At the GGA-PBE level, PtNiSi2 [Pmn21] shows a formation energy of -0.57 eV per atom.
According to PET-MAD-S 1.6 (machine-learned potential), CuGaSSe [P3m1] has a formation energy of -0.51 eV per atom.
At the SevenNet-0 (machine-learned potential) level, InGaS2 [P-3m1] (remark: doubtful: it includes the strain energy of another functional's geometry) shows a formation energy of -0.55 eV per atom.
At the MACE-MPA-0+D3(BJ) (machine-learned potential) level, Na4TeSeO6 [P3] shows a formation energy of -1.65 eV per atom.
According to GGA-PBEsol, Ti2PdZn [P4/mmm] has a formation energy of -0.35 eV per atom.
At the PW91 level, Ti4Ta2NbVSi8 [Cmmm] (remark: doubtful: it includes the strain energy of another functional's geometry) shows a formation energy of -0.39 eV per atom.
According to DFT-LDA, Ga2PAs [Pmn21] has a formation energy of -0.37 eV per atom.
According to r2SCAN+rVV10, a two-dimensional (2D) nanosheet of As2Se3 [C2/m] (1 layer) (remark: doubtful: it includes the strain energy of another functional's geometry) has a formation energy of -0.03 eV per atom.
According to MACE-MPA-0 (machine-learned potential), BaEuTi2O6 [P4/mmm] has a formation energy of -3.26 eV per atom.
At the PET-OMAD-S (machine-learned potential) level, SnPbSi2Ge4 [Fmm2] shows a formation energy of 0.15 eV per atom.
At the PET-OMat-S (machine-learned potential) level, Ge2Sb2Te5 [P-1] shows a formation energy of -0.08 eV per atom. In experiments on Ge2Sb2Te5 (layered tetradymite-like, P-3m1), the formation enthalpy is -96.16 kJ/mol (298 K, silver-saturated, extrapolated from 455-505 K, EMF of galvanic cells).
At the DFT-LDA level, HfZrSe2Te2 [P2/m] (remark: doubtful: it includes the strain energy of another functional's geometry) shows a formation energy of -1.09 eV per atom.